Computed values

formula, case, method, remark, result
(2×1)-reconstructed Ge(100) surface with each dimer atom capped by one H, "C atom (in CH3; bonded to 3 H, and to Ge of the surface) of the adsorbed product of the step Ge-H* + AlMe2(OiPr) → Ge-Me* + AlHMe(OiPr), θ = 0.78 nm⁻²", r²SCAN ΔSCF on r²SCAN+rVV10 geometries, not checked against measurements; the product may have lower forms, C 1s binding energy shift relative to C bonded to 3 H and Al in gas-phase AlMe2(OiPr) -0.92 eV; initial-state part of the C 1s shift (relative to C bonded to 3 H and Al in gaseous AlMe2(OiPr)) 1.22 eV; final-state effect on the C 1s BE shift relative to C bonded to 3 H and Al in gaseous AlMe2(OiPr) -2.14 eV
(101) surface of α-cristobalite SiO2 with 4.9 Q³ silanols per nm², "reaction O-SiH2I* + N2O → O-SiHI(OH)* + N2 (oxidant's insertion; following O-H* + SiH2I2 → O-SiH2I* + HI; the grafted Si is bonded to one O of the surface), slab area 1.63 nm² per cell", transition-state theory on HSE06-D3(BJ)//r²SCAN+rVV10 with a CCSD(T) cluster correction, not checked against measurements, log10 of the rate constant (s⁻¹) for reaction from the adsorbed state at 300 °C -4.8; log10 of the rate constant (s⁻¹) for reaction from the adsorbed state at 400 °C -2.2